First-principles data

| Compound | Space group | System | Theory | Remark | Result |
|---|---|---|---|---|---|
| ordered Sn₀.₂Ge₀.₈ | R3m | pressurized to 1.5 GPa | CHGNet 0.3.0 (machine-learned potential) | doubtful: it relaxed to a cell whose proportions differ from the given one's by over 8% | V/N 25.4 Å^3/atom |
| SrAgZn2In | Imm2 | - | AM05 | - | density of states within about 0.2 eV of the Fermi energy 0.526 states/eV per atom |